{"formula": "a-InGaZnO4 at a low density of 5.53 g/cm³", "case": "O atom (bonded to 1 In and 3 Zn; 3.70 Å from the defect) at interstitial H (charge +1; as a hydroxyl; nearest metals Ga at 2.3 Å, Zn at 2.6 Å, Zn at 2.9 Å, Zn at 3.6 Å and Zn at 3.6 Å)", "xc": "r²SCAN", "remark": "such values missed their lab check; a learned potential made the glass; includes a lasting rearrangement of the glass", "¹⁷O NMR quadrupolar coupling parameter C_Q [MHz]": 1.67, "η_Q": 0.70}
{"formula": "amorphous GaZnO_x (Ga/Zn = 1/1)", "case": "Ga atom (neighbours O at 1.82, 1.92 and 1.92 Å; nearest metal Zn at 3.06 Å; 1.77 Å from the defect) with the most spin in its sphere at an O vacancy (charge +1; the missing O was bonded to 2 Ga and 1 Zn; nearest metals Ga at 1.8 Å, Zn at 2.2 Å, Ga at 2.9 Å, Zn at 2.9 Å and Ga at 3.2 Å)", "xc": "r²SCAN", "remark": "a learned potential made the glass; this form is never the stable one in HSE06", "site-projected s spin magnetisation (PAW sphere) [electrons]": 0.139, "on-site p spin magnetisation within the PAW radius [electrons]": 0.125, "net spin of d character in the atom's projector augmented-wave sphere [electrons]": 0.001}
{"formula": "gas-phase reaction TiCl3(OAc) → TiCl3 + OAc", "xc": "ωB97M(2)//PBE0-D3(BJ)", "remark": "not checked against measurements", "bond dissociation enthalpy, ΔH_298 [kJ mol⁻¹]": 400.6}
{"formula": "OH-terminated α-cristobalite SiO2(101) with 4.9 single Si-OH groups per nm²", "case": "band of the O-H stretch of OH bonded to Si (2 modes per cell) at the reacting site before the step O-H* + Mo(NtBu)2(NMe2)2 → O-Mo(NtBu)2(NMe2)* + HNMe2, 1.6 nm² cell", "xc": "rev-vdW-DF2", "average length of the stretching bonds [Å]": 0.976}
{"formula": "gaseous AsEt2", "case": "name: diethylarsenic", "xc": "ωB97M-V//ωB97X-D3(BJ)", "remark": "not checked against measurements", "vertical IP [eV]": 7.70, "vertical EA [eV]": 0.64, "adiabatic electron affinity [eV]": 0.80, "anion VDE [eV]": 0.83}
{"formula": "lone cobalt atom on a free-standing one-layer 1H-NbS2 membrane with one vacant S column (two S atoms missing)", "case": "at the transition state for passing through", "xc": "rev-vdW-DF2", "distance of the atom from the monolayer mid-plane [Å]": 0.00, "Bader charge of Co [e]": -0.61, "Hirshfeld moment on Co [μ_B]": 0.00, "net magnetic moment (spin) [μ_B]": 0, "closest Co–Nb distance [Å]": 2.26, "ΔE_def(sheet) [eV]": 0.52}
{"formula": "TiSi2 (Strukturbericht C54), (113) twin boundary, W on Ti site", "case": "substituting on the most open Ti site, one solute atom per 0.72 nm², with a the shortest axis and c the longest", "xc": "r²SCAN", "remark": "not checked against measurements", "E_seg vs. substitutional solute in bulk TiSi2 (E_seg < 0: segregation favored) [eV]": 0.27}
{"formula": "the aqueous cleavage of the Si-O bond of Si(OSiH3)(OH)2-OSiH3 (a cluster model of SiO2) by HF", "case": "6 further explicit waters, etchant at 1 mol/L, associative path", "xc": "PBE0-D3(BJ)/SMD//B3LYP-D4", "remark": "this method missed its lab check", "Gibbs free energy of the reactant complex relative to the separated reactants at 25 °C [kJ mol⁻¹]": 15.6, "Gibbs free energy of the first transition state (Si-F bond formation) relative to the separated reactants at 25 °C [kJ mol⁻¹]": 61.7, "free energy of intermediate 1 (adduct) at 25 °C with respect to the separated reactants [kJ mol⁻¹]": 45.1, "free energy at 25 °C of the second activated complex (2 hydrogen transfers) relative to the sum of the individual reactant free energies [kJ mol⁻¹]": 45.6, "ΔG of the second intermediate vs. separated reactants (adduct, 25 °C) [kJ mol⁻¹]": 45.1, "ΔG_PC relative to isolated reactants (T = 25 °C) [kJ mol⁻¹]": 14.9}
{"formula": "non-crystalline In–Ga–Zn oxide with [In]:[Ga]:[Zn] = 1:3:2", "case": "O atom (neighbours Ga at 1.96 Å (which has 5 O), Zn at 1.97 Å (4 O), Zn at 1.98 Å (5 O), Zn at 2.06 Å (4 O); 3.55 Å from the defect) at an O vacancy (charge 0; the missing O was bonded to 1 In, 1 Ga and 2 Zn; nearest metals Ga at 1.4 Å, Zn at 1.4 Å, In at 2.5 Å, Zn at 2.7 Å and Zn at 3.4 Å)", "xc": "r²SCAN", "remark": "such values missed their lab check; a learned potential made the glass", "¹⁷O NMR quadrupolar coupling parameter C_Q [MHz]": 2.91, "η_Q": 0.19}
{"formula": "single Al adatom on a free monolayer of MoS2, with one top S in 16 missing", "case": "unreacted with the surface", "xc": "GGA-PBEsol", "remark": "the same calculation in r2SCAN+rVV10 missed its lab check", "E_b = E_slab + E_atom − E_slab+atom [eV]": 2.96}
{"formula": "hexagonal La2O3", "case": "Al substitutional on La, charge -1, spin 1/2, about Cs symmetry, nucleus: La with 7 O at 2.41 to 2.94 Å, with the most spin, mean of 2 alike", "xc": "PBEsol on HSE06 geometries", "remark": "hardly checked against measurements for such a metal; the cell is far too small for this state; the orbital term is left out, and may be large; the isotropic part lacks core polarization", "¹³⁹La isotropic hyperfine coupling constant [MHz]": 24.8, "¹³⁹La dipolar hyperfine term A_dip (A∥ = A_iso + 2A_dip) [MHz]": 8.75}
{"formula": "freestanding ZrO2 membrane with (110) faces and 6 cation layers, derived from the tetragonal P42/nmc polymorph", "case": "indexed on a 3.6 × 3.6 × 5.2 Å cell, with 1 HF taken up on each face per 26 Å² cell", "xc": "HSE06 on r²SCAN+rVV10 geometries", "remark": "not checked against measurements; it may have no barrier to the lower form; sensitive to the arrangement of H; only metastable; the k-mesh can miss a band edge", "electron affinity from the bulk CBM, averaged over both surfaces [eV]": 3.12}
{"formula": "formation of PtH(SiH3)(CH3)2(CO)2 from Pt(CH3)2(CO)2 and SiH4 by gas-phase oxidative addition", "xc": "PBE0-D3(BJ)//ωB97X-D3(BJ)", "remark": "the same calculation in ωB97M-V missed its lab check on transition metals' reaction enthalpies", "298 K reaction enthalpy [kJ mol⁻¹]": 25.7}
{"formula": "Ti(CH3CH(CH3)OH)(CH3CH(CH3)O)3(NH2) adsorbed on N/Ti-terminated TiN(100)", "xc": "rev-vdW-DF2", "remark": "this method missed its lab check", "reaction energy of formation from solid titanium and the gases CH4, H2O, NH3 and H2 [eV]": 0.43}
{"formula": "gaseous IrF4", "case": "name: iridium tetrafluoride", "xc": "ωB97X-D3(BJ)", "Hirshfeld charge on Ir [e]": 0.69, "Hirshfeld charge on each F atom [e]": -0.17, "net Hirshfeld spin population at the Ir site": 2.13, "integrated spin density on each F atom (Hirshfeld partitioning)": 0.22}
{"formula": "L12 GeNi3", "sg": "No. 221", "xc": "RPBE", "a [Å]": 3.609, "experimental value": "a = 3.57 Å (ordered Cu3Au type)"}
{"formula": "CH2CC(ads) → CHCC(ads) + H(ads) on the Ni(111) surface", "xc": "RPBE//rev-vdW-DF2", "forward barrier E_a,fwd, referenced to the adsorbed reactant [eV]": 1.07}
{"formula": "cleavage of the Zr–O bond by H2O2 (O–O bond retained) in water for the Zr(OH)2F-OZr(OH)3 cluster model of ZrO2", "case": "3 further explicit waters, etchant at 1 mol/L, a path on which the metal first binds the new group", "xc": "r²SCAN-D4/SMD//B3LYP-D4", "remark": "this method missed its lab check; no saddle was found, so a constrained structure stands in for it; includes the metal's uptake of water; the metal may hold too few waters; forms with a further bridge, which can be much lower, were left out", "Gibbs free energy of the first transition state (Zr-O bond formation) relative to the separated reactants at 25 °C [kJ mol⁻¹]": -32.3}
{"formula": "thermal atomic layer deposition of Ru on Ru(0001) using [RuCl2(CO)3]2 and HCOOH", "case": "doses: 10 Pa for 2 s then 100 Pa for 10 s, with 5 s purges", "xc": "a mean-field microkinetic model on r²SCAN+rVV10//rev-vdW-DF2 (worse than guessing on published processes)", "remark": "this model missed its lab check; the model has no sink for the precursor's carbon, so any that stays limits growth; no sign that the precursor is stable", "upper temperature limit of the ALD window (scanned from 50 to 400 °C) [°C]": 325}
{"formula": "an isolated pair of neutral H and Rb atoms", "case": "lowest electronic state found", "xc": "scalar-relativistic r²SCAN", "HOMO energy at 0.6 Å [eV]": -3.21, "HOMO energy at 0.7 Å [eV]": -2.46, "HOMO energy at 0.8 Å [eV]": -2.75, "HOMO energy at 0.9 Å [eV]": -2.79, "HOMO energy at 1 Å [eV]": -2.80, "HOMO energy at 1.1 Å [eV]": -2.66}
{"formula": "β-Si3N4(0001) with F and NH coverages of 6.0 and 6.0 nm⁻², respectively", "case": "reaction Si* + F* + HCOOH(g) → Si(HCOO)* + HF(g) at a top Si atom (originally bonded to 3 N and 1 F), 1.50 nm² cell", "xc": "RPBE//r²SCAN+rVV10", "remark": "not checked against measurements", "reaction energy for uptake of the ligand [eV]": 0.95}
{"formula": "Nb", "sg": "Im-3m", "case": "Zn on Nb's site", "xc": "RPBE", "remark": "the same calculation in PBEsol missed its lab check", "elastic dipole P, with P_ij = P δ_ij (positive for expansion of the host) [eV]": -3.1}
{"formula": "clean (0001) surface of cobalt in comparison with amorphous SiO2 bearing 4.1 OH per square nanometer", "case": "initial uptake of tricarbonyl(trimethylenemethane)ruthenium after the inhibitor aniline (100 Pa; a full layer wherever it stays), precursor at 10 Pa", "xc": "transition-state theory on optB88-vdW//r²SCAN+rVV10 (no better than guessing on published processes)", "remark": "r2SCAN+rVV10 missed its lab check on sticking probabilities; first steps on ideal surfaces, not a film's selectivity; one patch of a glass that a learned potential made; the limits are for a further step that takes 1 s or no time; the reference surface relaxed to a lower form; the slab has a lower form; this approach missed its lab check on selectivity; uptake on Co(0001) is rough", "lower bound on the uptake rate on Co(0001) relative to that on SiO2 at 250 °C, as log10": -3.0, "lower bound on the uptake rate on Co(0001) relative to that on SiO2 at 350 °C, as log10": -2.5, "upper bound for the uptake rate on Co(0001) relative to that on SiO2, as log10, at 250 °C": -0.7, "upper bound for the uptake rate on Co(0001) relative to that on SiO2, as log10, at 350 °C": 1.5}
{"formula": "reaction Zn(iPr-amd)* → Zn* + iPr-amd* on Cu(111)", "case": "iPr-amd: N,N'-diisopropylacetamidinate", "xc": "harmonic transition-state theory on rev-vdW-DF2", "remark": "this method missed its lab check on barriers; the saddle has no imaginary mode on a rigid slab", "log10 of the forward rate constant in s⁻¹ at 200 °C": 5.7, "log10 of the forward rate constant in s⁻¹ at 300 °C": 6.6, "log10 of the forward rate constant in s⁻¹ at 400 °C": 7.2, "lg(k_rev/s⁻¹) at 300 °C, site-normalised, unit coverages": 11.2}